Calculated properties

According to DFT-HSE06, Mn5CuGe2 [Amm2, #38] has a calculated band gap of 0.00 eV.